DFT results

* hexagonal La2O3 in P-3m1, Co on La's site, charge +1, spin 5/2, about C3v symmetry, nucleus: La with 7 O at 2.32 to 2.72 Å, 3.35 Å from the atom with the most spin, mean of 3 alike: HSE06 hybrid DFT (remark: hardly checked against measurements for such a metal; the isotropic part lacks core polarization) isotropic ¹³⁹La hyperfine coupling a 7.87 MHz, axial ¹³⁹La hyperfine coupling b (A∥ = a + 2b) 1.93 MHz